GaPdMg (P-62m) / DFT-r2SCAN / formation energy per atom -0.57 eV per atom
Bi4Rh7S4 (C2/m) / DFT-r2SCAN / formation energy per atom -0.40 eV per atom
TaTe4 (P4/ncc) / r²SCAN+rVV10 / formation energy per atom -0.30 eV per atom
PbY2I2 (R-3m) / r²SCAN+rVV10 / formation energy per atom -1.26 eV per atom